First-principles data

| Crystal | Space group | System | Theory | Remark | Result |
|---|---|---|---|---|---|
| PdNiAl4 | P4/mmm | - | SCAN | - | average DOS within approximately ±0.2 eV of the Fermi level 0.439 states/eV per atom |
| TaNbCN | P3m1 | uniaxial strain ∥ [1-100]: -0.5% | PET-OMAD-S (machine-learned potential) | - | E(ε) − E(0) 0.272 meV per atom; uniaxial stress σ (positive in tension) -1.827 GPa |
| La3Ti2N3O4 | I-4m2 | - | PBE | - | E_f -2.51 eV/atom |
| TaVO5 | P2/m | (001) biaxial strain, ε∥ = +3%, ε⊥ = 0 | HSEsol | - | computed energy gap 1.83 eV |
| Ti4Al2CO | P-3m1 | - | PBE | doubtful: it includes the strain energy of another functional's geometry | E_f -1.10 eV/atom |
| PbCd3Se2Te2 | Pm | -2.4% biaxial strain parallel to (010) | LDA | - | computed energy gap 0.82 eV |
| ZrSSe | P3m1 | on the lattice of SnSSe | PBE+D3(BJ) | - | polycrystalline shear modulus in the Voigt-Reuss-Hill approximation 21.08 GPa; VRH-averaged elastic modulus E 52.18 GPa; elastic stiffness coefficient c11 111.1 GPa; elastic stiffness coefficient c12 20.97 GPa; elastic stiffness coefficient c13 9.58 GPa |
| PtRhCo2 | R-3m | - | PBEsol | - | density 13.61 g cm⁻³; ⟨dNN⟩ 2.583 angstrom; cell parameter a 2.636 angstrom; lattice parameter c 25.29 angstrom; ⟨dNN⟩ (Pt site, 12-fold coordination) 2.634 angstrom |
| SnPtS2Se2 | P2/m | - | PBE+D3(BJ) | - | lowest optical-branch frequency at the BZ center (negative for an imaginary mode) 92.62 cm⁻¹ |
| Be2YN2Cl | P-6m2 | - | PET-OMAD-S+D3(BJ) (machine-learned potential) | - | V/N 11.2 Å³/atom |
| Hf3Zr2S3Se7 | P3m1 | +1.5% biaxial strain parallel to (0001) | rVV10 | - | E(ε) − E(0) 4.734 meV per atom; ⟨σ∥⟩ (tension positive) 1.958 GPa |
| Ni4GeSi3 | P21 | -3% biaxial strain parallel to (001) | PBE | - | V/N 12.5 Å³/atom |